Relaxed structures from a DFT study of the Ga vacancy at the threading edge (a-type) dislocation in GaN (P63mc)

They can include metastable forms and reference structures, such as a clean host or a free molecule. Learned potentials proposed many of the starting structures, and made any amorphous part.

The defect in the dipole's cell (Ga339N340, charge -3), relaxed in r2SCAN:
679
Lattice="27.1075 0 -0.0001 1.6682 27.6389 -0.0003 0 0 10.3674" pbc="T T T"
Ga 26.233 0.369 0
Ga 2.537 0.545 0
Ga 5.942 0.686 0
Ga 9.318 0.658 -0.001
Ga 0.75 3.109 -0.001
Ga 4.169 3.304 -0.001
Ga 7.635 3.453 0.001
Ga 18.024 8.413 0
Ga 24.295 8.42 -0.001
Ga 14.934 8.549 0.001
Ga 27.395 8.565 0
Ga 3.303 8.785 0
Ga 11.922 8.76 0.001
Ga 9.153 14.649 0.001
Ga 6.07 14.651 0.001
Ga 4.5 17.377 0.001
Ga 7.611 17.427 0.002
Ga 10.718 17.38 0.001
Ga 6.019 20.164 0
Ga 9.201 20.17 0
Ga 17.602 22.532 0.023
Ga 24.675 22.499 0.007
Ga 26.263 25.265 -0.001
N 18.022 8.415 1.949
N 21.157 8.366 1.948
N 24.298 8.421 1.948
N 14.927 8.56 1.949
N 27.401 8.575 1.948
N 3.315 8.803 1.94
N 11.911 8.779 1.944
N 6.131 9.2 1.894
N 9.093 9.178 1.898
N 19.624 11.156 1.936
N 22.692 11.156 1.935
N 16.587 11.303 1.94
N 25.732 11.308 1.939
N 1.62 11.542 1.94
N 13.597 11.532 1.942
N 4.557 11.835 1.928
N 10.665 11.82 1.93
N 7.615 11.945 1.925
N 21.157 13.891 1.915
N 18.155 14.03 1.924
N 24.157 14.032 1.923
N 15.183 14.293 1.936
N 27.136 14.289 1.934
N 3.012 14.529 1.937
N 12.204 14.525 1.938
N 6.067 14.662 1.938
N 9.157 14.66 1.938
N 19.712 16.727 1.868
N 22.593 16.747 1.87
N 16.777 17.049 1.928
N 25.538 17.03 1.922
N 1.435 17.248 1.937
N 13.773 17.256 1.937
N 4.503 17.384 1.943
N 7.61 17.431 1.945
N 10.714 17.388 1.943
N 18.541 19.747 1.874
N 23.784 19.736 1.862
N 15.458 19.977 1.932
N 26.846 19.951 1.934
N 2.859 20.082 1.945
N 12.349 20.101 1.943
N 6.023 20.16 1.949
N 9.195 20.167 1.948
N 21.201 22.353 1.916
N 17.501 22.539 1.94
N 14.169 22.743 1.948
N 19.481 0.168 1.963
N 22.841 0.205 1.963
N 16.122 0.256 1.963
N 26.237 0.342 1.963
N 2.538 0.517 1.965
N 12.717 0.452 1.965
N 9.313 0.644 1.97
N 5.941 0.669 1.971
N 17.838 2.914 1.962
N 21.154 2.884 1.961
N 24.487 2.945 1.962
N 14.495 3.031 1.965
N 0.753 3.083 1.964
N 11.093 3.235 1.97
N 4.169 3.273 1.97
N 7.633 3.446 1.984
N 19.526 5.616 1.958
N 22.788 5.623 1.958
N 16.261 5.691 1.961
N 26.071 5.712 1.96
N 12.959 5.848 1.967
N 2.287 5.879 1.965
N 9.558 6.123 1.979
N 5.701 6.154 1.977
N 24.714 22.479 1.963
N 28.113 22.693 1.952
N 4.325 22.827 1.955
N 7.61 22.886 1.956
N 10.884 22.858 1.954
N 19.441 25.106 1.963
N 22.851 25.093 1.966
N 26.278 25.245 1.962
N 16.004 25.323 1.96
N 2.574 25.422 1.96
N 12.619 25.507 1.96
N 5.942 25.559 1.962
N 9.279 25.593 1.963
Ga 21.157 15.71 2.55
Ga 16.939 18.918 2.548
Ga 25.371 18.883 2.547
Ga 19.489 2.008 2.59
Ga 22.828 2.042 2.591
Ga 16.148 2.096 2.591
Ga 26.198 2.174 2.593
Ga 12.76 2.289 2.594
Ga 2.495 2.353 2.596
Ga 5.926 2.527 2.599
Ga 9.335 2.5 2.599
Ga 21.157 4.723 2.592
Ga 17.877 4.752 2.592
Ga 24.446 4.782 2.593
Ga 0.662 4.916 2.594
Ga 14.577 4.869 2.593
Ga 4.055 5.111 2.598
Ga 11.204 5.074 2.599
Ga 7.645 5.312 2.637
Ga 16.428 7.531 2.595
Ga 19.575 7.457 2.593
Ga 22.742 7.464 2.593
Ga 25.898 7.551 2.594
Ga 1.897 7.703 2.596
Ga 13.331 7.677 2.597
Ga 4.907 7.916 2.597
Ga 10.319 7.892 2.599
Ga 21.158 10.206 2.59
Ga 18.067 10.257 2.592
Ga 24.251 10.262 2.591
Ga 15.024 10.409 2.593
Ga 27.299 10.422 2.592
Ga 3.187 10.648 2.591
Ga 12.034 10.629 2.592
Ga 6.108 10.992 2.593
Ga 9.114 10.976 2.594
Ga 19.623 12.99 2.583
Ga 22.691 12.99 2.583
Ga 16.603 13.151 2.585
Ga 25.711 13.156 2.584
Ga 1.587 13.394 2.587
Ga 13.628 13.389 2.588
Ga 10.651 13.64 2.594
Ga 4.568 13.651 2.593
Ga 7.612 13.749 2.594
Ga 18.166 15.872 2.564
Ga 24.136 15.876 2.561
Ga 27.093 16.144 2.581
Ga 15.223 16.153 2.582
Ga 2.996 16.362 2.59
Ga 12.218 16.361 2.59
Ga 6.065 16.485 2.593
Ga 9.156 16.484 2.593
Ga 19.765 18.485 2.605
Ga 22.521 18.527 2.589
Ga 1.322 19.085 2.585
Ga 13.883 19.098 2.583
Ga 4.454 19.215 2.589
Ga 10.763 19.221 2.588
Ga 7.611 19.262 2.59
Ga 22.907 21.363 2.607
Ga 26.456 21.75 2.571
Ga 15.831 21.79 2.56
Ga 2.691 21.905 2.582
Ga 12.511 21.929 2.58
Ga 5.979 21.991 2.587
Ga 9.243 21.999 2.586
Ga 21.142 24.172 2.566
Ga 17.685 24.314 2.568
Ga 24.59 24.293 2.578
Ga 28.012 24.512 2.584
Ga 14.284 24.568 2.577
Ga 4.281 24.657 2.587
Ga 7.616 24.722 2.588
Ga 10.936 24.693 2.586
Ga 19.455 26.95 2.583
Ga 22.832 26.934 2.586
Ga 16.055 27.144 2.587
Ga 26.229 27.072 2.589
Ga 2.532 27.251 2.591
Ga 12.655 27.345 2.589
Ga 5.932 27.4 2.592
Ga 9.292 27.438 2.591
Ga 7.606 8.463 2.725
Ga 19.652 21.224 2.657
N 21.14 19.848 2.962
N 21.158 4.739 4.55
N 16.432 7.522 4.54
N 19.576 7.452 4.541
N 22.742 7.46 4.54
N 25.894 7.544 4.539
N 1.882 7.688 4.535
N 13.345 7.66 4.537
N 4.872 7.888 4.527
N 10.35 7.863 4.53
N 7.603 8.166 4.517
N 18.056 10.23 4.533
N 21.158 10.184 4.531
N 24.262 10.237 4.532
N 15.006 10.375 4.534
N 27.318 10.389 4.533
N 3.201 10.623 4.532
N 12.019 10.602 4.534
N 6.124 10.947 4.511
N 9.096 10.928 4.514
N 19.607 12.946 4.518
N 22.705 12.947 4.517
N 16.561 13.094 4.523
N 25.755 13.098 4.521
N 1.615 13.362 4.53
N 13.6 13.354 4.532
N 4.588 13.623 4.527
N 10.63 13.61 4.528
N 7.611 13.725 4.525
N 21.153 15.641 4.475
N 18.091 15.767 4.492
N 24.218 15.766 4.488
N 15.187 16.113 4.526
N 27.13 16.108 4.524
N 3.02 16.339 4.532
N 12.194 16.335 4.532
N 6.073 16.469 4.534
N 9.147 16.467 4.534
N 19.557 18.312 4.502
N 22.739 18.316 4.482
N 16.859 18.872 4.497
N 25.449 18.852 4.494
N 1.358 19.069 4.533
N 13.847 19.077 4.531
N 4.468 19.209 4.539
N 10.749 19.212 4.538
N 7.611 19.258 4.54
N 15.806 21.792 4.542
N 26.492 21.768 4.546
N 2.704 21.922 4.547
N 12.505 21.94 4.545
N 5.983 22.004 4.548
N 9.242 22.011 4.547
N 17.681 24.4 4.544
N 24.607 24.369 4.549
N 14.273 24.604 4.546
N 28.023 24.555 4.55
N 19.49 2.039 4.555
N 16.144 2.127 4.556
N 22.831 2.073 4.554
N 26.202 2.211 4.555
N 12.755 2.322 4.56
N 2.499 2.389 4.56
N 9.33 2.526 4.57
N 5.928 2.552 4.57
N 17.879 4.768 4.551
N 24.447 4.8 4.55
N 0.659 4.938 4.553
N 14.579 4.887 4.554
N 4.051 5.136 4.562
N 11.204 5.097 4.564
N 7.639 5.323 4.596
N 19.244 21.512 4.584
N 23.089 21.505 4.581
N 21.143 24.178 4.557
N 4.289 24.688 4.552
N 7.618 24.745 4.552
N 10.931 24.718 4.551
N 19.456 26.991 4.555
N 22.832 26.969 4.556
N 26.238 27.12 4.554
N 16.048 27.186 4.555
N 2.54 27.292 4.555
N 5.937 27.432 4.558
N 12.646 27.379 4.557
N 9.289 27.465 4.559
Ga 21.151 19.242 4.942
Ga 17.605 22.532 5.145
Ga 19.48 0.18 5.179
Ga 22.836 0.221 5.181
Ga 16.123 0.269 5.179
Ga 26.233 0.37 5.183
Ga 2.537 0.545 5.184
Ga 12.724 0.468 5.181
Ga 5.942 0.686 5.184
Ga 9.318 0.658 5.183
Ga 17.839 2.927 5.181
Ga 21.153 2.899 5.182
Ga 14.498 3.049 5.181
Ga 24.484 2.965 5.182
Ga 0.75 3.109 5.183
Ga 4.169 3.303 5.183
Ga 11.096 3.259 5.182
Ga 7.635 3.453 5.184
Ga 19.528 5.624 5.182
Ga 22.786 5.634 5.181
Ga 16.267 5.698 5.181
Ga 26.064 5.723 5.18
Ga 2.279 5.889 5.176
Ga 12.969 5.854 5.177
Ga 9.559 6.144 5.175
Ga 5.703 6.182 5.173
Ga 18.024 8.41 5.184
Ga 21.157 8.366 5.183
Ga 24.296 8.418 5.183
Ga 14.932 8.545 5.185
Ga 27.397 8.561 5.184
Ga 3.304 8.783 5.183
Ga 11.921 8.758 5.185
Ga 6.16 9.145 5.165
Ga 9.061 9.121 5.167
Ga 19.619 11.146 5.182
Ga 22.696 11.147 5.181
Ga 16.574 11.281 5.182
Ga 25.745 11.286 5.181
Ga 1.626 11.525 5.18
Ga 13.591 11.514 5.181
Ga 4.573 11.81 5.18
Ga 10.648 11.795 5.18
Ga 7.615 11.924 5.18
Ga 21.156 13.872 5.17
Ga 18.125 13.989 5.178
Ga 24.188 13.989 5.175
Ga 15.174 14.275 5.174
Ga 27.145 14.273 5.174
Ga 3.023 14.512 5.182
Ga 12.193 14.507 5.182
Ga 9.152 14.648 5.184
Ga 6.071 14.651 5.184
Ga 19.661 16.598 5.198
Ga 22.647 16.602 5.185
Ga 16.783 17.029 5.157
Ga 25.53 17.015 5.157
Ga 1.435 17.233 5.18
Ga 13.774 17.241 5.18
Ga 4.504 17.377 5.185
Ga 7.611 17.427 5.186
Ga 10.714 17.38 5.185
Ga 18.487 19.704 5.206
Ga 23.82 19.693 5.196
Ga 26.84 19.938 5.179
Ga 15.467 19.962 5.175
Ga 2.854 20.083 5.183
Ga 12.357 20.099 5.181
Ga 6.022 20.164 5.184
Ga 9.199 20.17 5.183
Ga 24.702 22.512 5.174
Ga 28.096 22.711 5.178
Ga 4.318 22.843 5.181
Ga 14.211 22.753 5.172
Ga 7.614 22.9 5.182
Ga 10.9 22.87 5.179
Ga 19.445 25.108 5.171
Ga 22.841 25.089 5.175
Ga 16.027 25.322 5.172
Ga 26.265 25.268 5.18
Ga 2.567 25.448 5.182
Ga 12.633 25.519 5.178
Ga 5.942 25.579 5.182
Ga 9.285 25.608 5.181
Ga 21.144 22.281 5.253
N 21.162 19.495 6.808
N 19.482 0.17 7.146
N 22.841 0.205 7.147
N 16.122 0.256 7.146
N 26.239 0.344 7.147
N 12.719 0.447 7.149
N 2.539 0.517 7.149
N 17.838 2.913 7.146
N 21.154 2.885 7.145
N 24.487 2.945 7.146
N 14.495 3.03 7.148
N 0.754 3.083 7.148
N 19.526 5.615 7.142
N 22.788 5.622 7.142
N 16.261 5.69 7.144
N 26.071 5.711 7.144
N 2.288 5.878 7.149
N 18.021 8.413 7.132
N 21.157 8.365 7.131
N 24.298 8.419 7.132
N 14.926 8.557 7.133
N 27.403 8.571 7.132
N 3.316 8.802 7.124
N 11.91 8.778 7.127
N 6.132 9.199 7.078
N 9.093 9.177 7.081
N 19.622 11.152 7.12
N 22.694 11.152 7.119
N 16.583 11.297 7.124
N 25.737 11.3 7.123
N 1.622 11.539 7.124
N 13.596 11.53 7.125
N 4.558 11.834 7.111
N 10.665 11.819 7.113
N 7.615 11.945 7.109
N 21.157 13.884 7.096
N 18.144 14.021 7.111
N 24.172 14.015 7.108
N 15.179 14.287 7.119
N 27.14 14.284 7.118
N 3.015 14.528 7.121
N 12.202 14.524 7.121
N 6.068 14.661 7.122
N 9.156 14.66 7.122
N 19.69 16.679 7.085
N 22.625 16.669 7.074
N 16.769 17.041 7.104
N 25.546 17.026 7.102
N 1.442 17.246 7.121
N 13.768 17.254 7.121
N 4.505 17.384 7.127
N 7.611 17.431 7.128
N 10.713 17.388 7.127
N 18.427 19.791 7.109
N 23.887 19.772 7.1
N 26.865 19.942 7.119
N 15.446 19.964 7.117
N 2.868 20.083 7.128
N 12.344 20.102 7.127
N 6.026 20.161 7.132
N 9.194 20.168 7.132
N 17.569 22.54 7.12
N 24.728 22.511 7.137
N 14.19 22.741 7.132
N 28.114 22.694 7.137
N 4.326 22.828 7.139
N 7.612 22.886 7.14
N 10.89 22.858 7.138
N 19.441 25.113 7.142
N 22.852 25.093 7.146
N 26.281 25.25 7.144
N 16.012 25.311 7.139
N 2.575 25.422 7.143
N 12.623 25.503 7.143
N 5.943 25.559 7.146
N 9.28 25.592 7.146
N 9.314 0.642 7.154
N 5.942 0.668 7.155
N 11.094 3.233 7.154
N 4.17 3.272 7.154
N 7.634 3.446 7.168
N 12.959 5.847 7.15
N 9.558 6.122 7.163
N 5.702 6.153 7.16
N 21.146 22.332 7.194
Ga 22.513 18.531 7.69
Ga 19.802 18.55 7.701
Ga 23.041 21.444 7.738
Ga 19.237 21.476 7.746
Ga 15.832 21.769 7.748
Ga 19.489 2.01 7.774
Ga 22.828 2.043 7.775
Ga 16.147 2.096 7.775
Ga 26.199 2.175 7.777
Ga 12.761 2.286 7.778
Ga 2.495 2.353 7.78
Ga 5.927 2.526 7.783
Ga 9.336 2.499 7.782
Ga 21.157 4.723 7.776
Ga 17.877 4.752 7.776
Ga 24.447 4.782 7.776
Ga 0.662 4.916 7.777
Ga 14.577 4.869 7.777
Ga 4.055 5.11 7.782
Ga 11.204 5.072 7.783
Ga 7.645 5.311 7.821
Ga 16.428 7.53 7.779
Ga 19.575 7.456 7.777
Ga 22.742 7.464 7.777
Ga 25.898 7.55 7.778
Ga 1.898 7.702 7.78
Ga 13.33 7.675 7.781
Ga 4.907 7.915 7.781
Ga 10.318 7.891 7.783
Ga 21.158 10.206 7.774
Ga 18.066 10.255 7.777
Ga 24.252 10.26 7.776
Ga 15.022 10.405 7.778
Ga 27.303 10.417 7.777
Ga 3.188 10.647 7.775
Ga 12.033 10.628 7.776
Ga 6.109 10.991 7.777
Ga 9.113 10.975 7.778
Ga 19.621 12.99 7.767
Ga 22.692 12.989 7.766
Ga 16.598 13.145 7.774
Ga 25.72 13.145 7.773
Ga 1.59 13.392 7.772
Ga 13.625 13.386 7.772
Ga 4.569 13.65 7.777
Ga 10.65 13.639 7.778
Ga 7.612 13.749 7.778
Ga 21.156 15.706 7.767
Ga 18.154 15.867 7.781
Ga 24.157 15.858 7.777
Ga 15.218 16.148 7.765
Ga 27.099 16.141 7.764
Ga 3 16.36 7.775
Ga 12.215 16.359 7.775
Ga 6.066 16.484 7.778
Ga 9.156 16.483 7.778
Ga 16.908 18.886 7.8
Ga 25.4 18.867 7.795
Ga 1.336 19.083 7.774
Ga 13.872 19.095 7.772
Ga 4.458 19.215 7.775
Ga 10.76 19.221 7.774
Ga 7.612 19.262 7.775
Ga 26.466 21.74 7.758
Ga 2.693 21.905 7.767
Ga 12.518 21.928 7.764
Ga 5.98 21.991 7.771
Ga 9.246 22 7.77
Ga 21.142 24.185 7.77
Ga 24.598 24.318 7.772
Ga 17.687 24.35 7.763
Ga 28.013 24.513 7.77
Ga 14.285 24.566 7.766
Ga 4.282 24.658 7.772
Ga 7.617 24.722 7.773
Ga 10.938 24.692 7.77
Ga 22.832 26.935 7.77
Ga 19.457 26.957 7.769
Ga 16.057 27.142 7.771
Ga 26.232 27.076 7.774
Ga 2.533 27.251 7.775
Ga 12.656 27.343 7.774
Ga 5.932 27.4 7.776
Ga 9.292 27.437 7.775
Ga 7.606 8.463 7.909
N 22.561 18.418 9.539
N 19.744 18.434 9.55
N 19.49 2.041 9.739
N 16.143 2.129 9.739
N 22.832 2.075 9.738
N 26.203 2.21 9.739
N 12.754 2.322 9.743
N 2.499 2.389 9.744
N 21.158 4.74 9.734
N 17.878 4.769 9.735
N 24.447 4.801 9.734
N 0.659 4.938 9.736
N 14.579 4.889 9.738
N 4.051 5.136 9.746
N 11.204 5.098 9.748
N 16.433 7.524 9.724
N 19.576 7.454 9.725
N 22.742 7.462 9.724
N 25.894 7.545 9.723
N 1.881 7.689 9.719
N 13.346 7.662 9.722
N 4.872 7.889 9.71
N 10.351 7.864 9.714
N 7.603 8.166 9.702
N 18.058 10.234 9.717
N 21.158 10.186 9.716
N 24.261 10.24 9.716
N 15.01 10.38 9.719
N 27.314 10.394 9.718
N 3.199 10.624 9.716
N 12.021 10.604 9.718
N 6.123 10.948 9.695
N 9.097 10.929 9.697
N 19.612 12.952 9.702
N 22.7 12.952 9.701
N 16.575 13.109 9.712
N 25.741 13.111 9.71
N 1.609 13.365 9.715
N 13.605 13.357 9.717
N 4.585 13.625 9.711
N 10.632 13.612 9.712
N 7.611 13.726 9.709
N 21.154 15.648 9.679
N 18.128 15.807 9.704
N 24.181 15.8 9.7
N 15.202 16.119 9.71
N 27.115 16.114 9.708
N 3.014 16.341 9.717
N 12.2 16.337 9.717
N 6.071 16.47 9.718
N 9.149 16.468 9.718
N 16.915 18.882 9.727
N 25.392 18.864 9.722
N 1.34 19.073 9.721
N 13.864 19.081 9.72
N 4.463 19.21 9.724
N 10.754 19.213 9.724
N 7.611 19.258 9.725
N 23.044 21.544 9.71
N 19.246 21.568 9.72
N 15.811 21.796 9.713
N 26.477 21.772 9.727
N 2.699 21.922 9.731
N 12.507 21.94 9.727
N 5.982 22.004 9.731
N 9.243 22.01 9.73
N 21.142 24.216 9.739
N 17.679 24.405 9.729
N 24.603 24.368 9.74
N 14.274 24.604 9.731
N 28.022 24.555 9.734
N 4.288 24.687 9.736
N 7.618 24.745 9.736
N 10.931 24.717 9.734
N 19.454 26.997 9.739
N 22.834 26.975 9.74
N 26.238 27.119 9.738
N 16.047 27.187 9.737
N 2.54 27.292 9.739
N 5.936 27.431 9.742
N 12.646 27.378 9.741
N 9.289 27.465 9.743
N 9.33 2.526 9.753
N 5.928 2.552 9.753
N 7.639 5.324 9.78
Ga 6.159 9.146 10.348
Ga 19.719 16.766 10.29
Ga 22.591 16.757 10.292
Ga 16.804 17.045 10.347
Ga 25.508 17.029 10.342
Ga 18.701 19.713 10.316
Ga 23.603 19.692 10.304
Ga 21.146 22.281 10.32
Ga 19.48 0.182 10.363
Ga 22.837 0.222 10.364
Ga 16.122 0.271 10.363
Ga 12.724 0.469 10.365
Ga 17.838 2.928 10.365
Ga 21.154 2.9 10.366
Ga 24.485 2.966 10.366
Ga 14.497 3.05 10.365
Ga 11.096 3.26 10.366
Ga 19.528 5.625 10.365
Ga 22.786 5.635 10.365
Ga 16.267 5.699 10.364
Ga 26.064 5.725 10.364
Ga 2.278 5.891 10.359
Ga 12.969 5.856 10.361
Ga 9.559 6.145 10.359
Ga 5.703 6.182 10.357
Ga 21.157 8.368 10.366
Ga 9.061 9.122 10.351
Ga 19.62 11.153 10.363
Ga 22.695 11.153 10.362
Ga 16.58 11.292 10.365
Ga 25.74 11.296 10.365
Ga 1.624 11.527 10.364
Ga 13.593 11.517 10.365
Ga 4.572 11.811 10.364
Ga 10.649 11.796 10.364
Ga 7.615 11.924 10.364
Ga 21.156 13.892 10.352
Ga 18.146 14.021 10.356
Ga 24.167 14.016 10.356
Ga 15.182 14.282 10.358
Ga 27.137 14.28 10.357
Ga 3.019 14.514 10.366
Ga 12.197 14.509 10.366
Ga 1.424 17.237 10.362
Ga 13.785 17.244 10.362
Ga 26.801 19.94 10.361
Ga 15.504 19.965 10.359
Ga 2.843 20.082 10.366
Ga 12.368 20.099 10.364
Ga 14.216 22.749 10.357
Ga 28.087 22.709 10.361
Ga 4.315 22.842 10.364
Ga 7.613 22.899 10.365
Ga 10.901 22.869 10.362
Ga 19.443 25.112 10.359
Ga 22.839 25.096 10.363
Ga 16.029 25.323 10.365
Ga 2.565 25.446 10.366
Ga 12.634 25.519 10.363
Ga 5.942 25.579 10.366
Ga 9.285 25.608 10.365
